DFT results

Formula; Space group; Case; Method; Remark; Surface energy [J/m2]
tetragonal Fe2Zn3SiS8(001) surface; No. 81; -; r2SCAN; -; 0.6
rhombohedral Ni7Ca2(10-11) surface; No. 166; -; r2SCAN; -; 1.6
rhombohedral Zr5C4Sb(0001) surface; No. 166; -; r2SCAN; -; 1.2
YMn2GaZr2N6; Cm; (20-1) surface; r2SCAN; may be polar; 1.5
chalcopyrite NaPN2(100) surface; No. 122; -; r2SCAN; -; 1.8
orthorhombic CoLaGe2(001) surface; No. 63; -; r2SCAN; -; 1.1
inverse spinel magnesium orthotitanate(001) surface; No. 74; -; r2SCAN; -; 1.1
orthorhombic BaTaO2N (barium tantalum oxynitride); No. 26; (010) surface plane; r2SCAN+rVV10; -; 1.4
CeNi2; Fd-3m; (100) surface, no spin; r2SCAN; -; 1.5
triclinic ReFe3O8(10-1) surface; No. 1; -; r2SCAN; -; 0.4
monoclinic Ga5K12Ge7H41(001) surface; No. 6; -; r2SCAN; -; 0.1
orthorhombic FeMn4CoN4(010) surface; No. 65; -; r2SCAN; -; 1.0